DFT results

r2SCAN+D3(BJ)-ATM predicts that a Cu_Pt^0 center (next to 2 Cu and 10 Pt) in L13 Pt3Cu (supercell size: 32 atoms) has a DOS near E_F (about ±0.4 eV) of 0.862 states/eV per atom.
TASK predicts that rhombohedral RuIr3S8 (space group R-3) has a DOS near E_F (about ±0.4 eV) of 0.579 states/eV per atom.
r2SCAN+D3(BJ) predicts that a neutral Ti vacancy in TiTe2 (space group R-3m) (36-atom cell) has a DOS near E_F (about ±0.4 eV) of 0.425 states/eV per atom.
r2SCAN gives Sc substituting for Nb in NbIr (space group P4/mmm) (1 in 16) a DOS near E_F (about ±0.4 eV) of 0.795 states/eV per atom.